First-principles data

Calculations on monoclinic VTa2Nb2 (C2/m, monoclinic) with PBEsol yield a cell volume per atom of 17 A^3/atom.
Calculations on tetragonal V3Nb5 (P4/mmm, tetragonal) (on the lattice of V3Mo5) with r2SCAN yield a DOS near EF (about ±0.2 eV) of 1.417 states/eV per atom.
Calculations on Co2P2O7 (C2/m) with HISS yield a largest single-site spin moment (m_max) of 2.747 μ_B.
With BEEF-vdW, we obtain for rhombohedral ScAuO2 (R-3m, rhombohedral) an E_form of -2.3 eV per atom.
Calculations on monoclinic AlIn3Si2S2 (C2, monoclinic) with mBEEF yield an electron effective mass m* of 0.13 mₑ.
Calculations on GaBNAs (P-6m2) (-2% biaxial strain in the (0001) plane) with rev-vdW-DF2 yield a lowest zone-center optical phonon frequency (negative if imaginary) of -88.87 cm⁻¹.
With PET-OMat-S (machine-learned potential), we obtain for monoclinic KNaAg2C4N4 (P2/m, monoclinic) (at 8 GPa) (remark: without LO-TO splitting) a highest phonon wavenumber at q = 0 (without LO–TO splitting) of 2195 cm⁻¹.
With PBEsol, we obtain for rhombohedral VS2 (R3m, rhombohedral) (-3.6% uniaxial strain along [1-100]) a net spin moment of 0.2 Bohr magnetons per atom.
With HSE06, we obtain for tetragonal LaAg2Al2 (I4/mmm, tetragonal) (+1% uniaxial strain along [110]) (remark: without LO-TO splitting) a highest phonon wavenumber at q = 0 (without LO–TO splitting) of 339 cm⁻¹.
With r2SCAN, we obtain for tetragonal IrRu2 (I4/mmm, tetragonal) a cell volume per atom of 14 A^3/atom.
With PBEsol, we obtain for triclinic KCdSbBr3Cl3 (P1, triclinic) a compression modulus of 13 GPa.
Calculations on orthorhombic ZrNbN2 (Pmmn, orthorhombic) with PET-MAD-S 1.6 (machine-learned potential) yield a cell volume per atom of 12 A^3/atom.
With rVV10, we obtain for InAl2NP2 (P3m1) (at 16 GPa) a computed band-gap energy of 0.4 eV.
Calculations on CaYRh4 (F-43m) with PBEsol yield a compression modulus of 158 GPa.
With PET-OMat-S (machine-learned potential), we obtain for tetragonal Mg2YPd2 (I4/mmm, tetragonal) a G_VRH of 17.81 GPa, a polycrystalline Young's modulus (Hill) of 49.49 GPa, an elastic constant C11 of 83.13 GPa, an elastic constant C12 of 71.39 GPa, an elastic constant C13 of 60.27 GPa and an elastic constant C33 of 128.5 GPa.
Calculations on trigonal MgRh2ZnGa2 (P-3m1, trigonal) with HSE06 yield an E_form of -0.6 eV per atom.